* RbLiPdF6 (space group P312): SevenNet-0 (machine-learned potential) formation energy per atom -2.07 eV/atom
* full-Heusler HfPd2Sn, -0.8% biaxial strain in the (001) plane: BEEF-vdW mean atomic volume 18.3 Å³ per atom
* TiVGe (space group Pmm2): SevenNet-0 (machine-learned potential) (remark: doubtful: it relaxed to a cell whose proportions differ from the given one's by over 8%) G_H 40.17 GPa, Hill-averaged Young's modulus 110.2 GPa, ν (Hill average) 0.372, longitudinal wave speed c_L in a polycrystal 5.613 km/s, polycrystalline shear wave velocity 2.535 km/s, Debye temperature derived from elastic moduli 343.7 K
* Si2CGe (space group Pmm2), -2.25% uniaxial strain along [010]: optB86b-vdW (remark: doubtful) E(ε) − E(0) 4.155 meV per atom